DFT results

A 2D sheet of titanium telluride (Ti₃Te₂) [I4/mmm] (2 layers) was studied in r2SCAN+D3(BJ), where its average DOS within approximately ±0.2 eV of the Fermi level equals 0.750 states/eV per atom. The (001) facet of intermetallic Ta₂Ru [I4/mmm] (19.3 Å film) was studied in r2SCAN, where its average DOS within approximately ±0.2 eV of the Fermi level equals 1.043 states/eV per atom. vanadium metal [Pm3̄n] was studied in PBEsol, where its average DOS within approximately ±0.2 eV of the Fermi level equals 1.359 states/eV per atom. The (010) facet of Sc₆GeSe₂S₃ [C2/m] (11.2 Å film) was studied in LDA, where its average DOS within approximately ±0.2 eV of the Fermi level equals 0.583 states/eV per atom.